Simulation summary

Calculations on SrCu2O2 in I4_1/amd with r2SCAN yield a hole effective mass in the heaviest direction of 5.204 m0 and a splitting between the top two valence bands at the VBM of 0.00 eV.
Calculations on La4O5Br2 in P-4m2 with r2SCAN yield a calculated Eg^dir of 3.38 eV.
With r2SCAN, we obtain for Zr5GeSb3 in P63/mcm a formation energy of -0.9 eV atom⁻¹.
Calculations on CoAlO3 in R3c with r2SCAN (remark: without LO-TO splitting) yield an ω_max(Γ) of 733 cm⁻¹.